Computed values

formula & system & theory & remark & result \\
\hline
gaseous Te(NHMe)(NEtMe) & name: (ethylmethylamido)(methylamido)tellurium & CCSD(T)//ωB97X-D3(BJ) & not checked against measurements & vertical ionization energy 7.93 eV; adiabatic electron affinity 0.35 eV; anion vertical detachment energy 1.48 eV \\
gaseous Ti(CF3)4 & name: tetrakis(trifluoromethyl)titanium & ωB97M-V//ωB97X-D3(BJ) & not checked against measurements; probably too low, as the hole spreads too widely & vertical ionization energy 11.62 eV \\
gaseous Ti(NMe2)3(O2CH) & name: tris(dimethylamido)(formato)titanium & PBE0-D3(BJ)//ωB97X-D3(BJ) & not checked against measurements & vertical ionization energy 7.59 eV; adiabatic ionization energy 6.74 eV; adiabatic electron affinity 0.77 eV; anion vertical detachment energy 1.23 eV \\
gaseous GeMe(OMe)2 & name: dimethoxo(methyl)germanium & CCSD(T)//ωB97X-D3(BJ) & not checked against measurements & vertical ionization energy 7.80 eV; adiabatic ionization energy 6.53 eV; vertical electron affinity 1.25 eV; adiabatic electron affinity 2.03 eV; anion vertical detachment energy 2.71 eV \\
gaseous Cu(hfac)2 & name: bis(hexafluoroacetylacetonato)copper & ωB97M-V//ωB97X-D3(BJ) & not checked against measurements & vertical ionization energy 9.99 eV; adiabatic electron affinity 2.96 eV; anion vertical detachment energy 4.07 eV \\
gaseous Nb(O)HEt2 & name: diethylhydridooxoniobium & r2SCAN-D4//ωB97X-D3(BJ) & not checked against measurements & vertical ionization energy 8.49 eV; adiabatic ionization energy (the cation is rearranged) 7.05 eV; adiabatic electron affinity (the anion is rearranged) 0.66 eV; anion vertical detachment energy (the anion is rearranged) 1.09 eV \\
gaseous CoCp(CO)(OH2) & name: aqua(carbonyl)(cyclopentadienyl)cobalt & B2GP-PLYP-D3(BJ)//ωB97X-D3(BJ) & not checked against measurements; a ground state's spin is unsure; spin-contaminated & vertical ionization energy 6.68 eV; adiabatic ionization energy 6.01 eV; adiabatic electron affinity (the anion is in loosely held pieces) 1.10 eV \\
gaseous W(CO)5(NMe3) & name: pentacarbonyl(trimethylamine)tungsten & ωB97M-V//ωB97X-D3(BJ) & not checked against measurements; far from the other functionals & vertical ionization energy 7.25 eV; adiabatic ionization energy 7.04 eV \\
gaseous P(NMe2)3 & name: tris(dimethylamino)phosphine & CCSD(T)//ωB97X-D3(BJ) & not checked against measurements & vertical ionization energy 7.60 eV; adiabatic ionization energy 6.78 eV \\
gaseous Mg(SiMe3)2 & name: bis(trimethylsilyl)magnesium & ωB97M-V//ωB97X-D3(BJ) & not checked against measurements & vertical ionization energy 7.18 eV; adiabatic ionization energy 6.62 eV; adiabatic electron affinity 0.41 eV; anion vertical detachment energy 1.04 eV \\
gaseous V(O)Et3 & name: triethyloxovanadium & B2GP-PLYP-D3(BJ)//ωB97X-D3(BJ) & not checked against measurements; spin-contaminated & vertical ionization energy 9.54 eV \\
gaseous 1,2,4,5-C6H2F4 & name: 1,2,4,5-tetrafluorobenzene & CCSD(T)//ωB97X-D3(BJ) & - & vertical ionization energy 9.69 eV; adiabatic ionization energy 9.33 eV \\
gaseous WFCl4 & name: tetrachlorofluorotungsten & CCSD(T)//ωB97X-D3(BJ) & not checked against measurements & vertical ionization energy 8.88 eV; adiabatic ionization energy 8.66 eV; vertical electron affinity 2.96 eV; adiabatic electron affinity 3.29 eV; anion vertical detachment energy 3.54 eV \\
gaseous VPhCl3 & name: trichloro(phenyl)vanadium & r2SCAN-D4//ωB97X-D3(BJ) & not checked against measurements & vertical ionization energy 7.96 eV; adiabatic ionization energy 7.85 eV; vertical electron affinity 2.69 eV; adiabatic electron affinity 3.10 eV; anion vertical detachment energy 3.39 eV \\
gaseous TiH(vinyl)3 & name: hydridotrivinyltitanium & CCSD(T)//ωB97X-D3(BJ) & not checked against measurements & vertical ionization energy 9.21 eV; adiabatic ionization energy (the cation is rearranged) 5.90 eV; adiabatic electron affinity (the anion is rearranged) 0.95 eV; anion vertical detachment energy (the anion is rearranged) 1.59 eV \\
gaseous CuCl(C2Me2) & name: (2-butyne)chlorocopper & CCSD(T)//ωB97X-D3(BJ) & not checked against measurements & vertical ionization energy 9.25 eV; adiabatic ionization energy 9.18 eV; adiabatic electron affinity 0.50 eV; anion vertical detachment energy 2.21 eV \\
gaseous TiCl3(dmae) & name: trichloro(2-dimethylaminoethoxo)titanium & B2GP-PLYP-D3(BJ)//ωB97X-D3(BJ) & not checked against measurements & vertical ionization energy 10.12 eV; adiabatic ionization energy (the cation is rearranged) 8.24 eV; vertical electron affinity 1.33 eV; adiabatic electron affinity 1.91 eV; anion vertical detachment energy 2.32 eV \\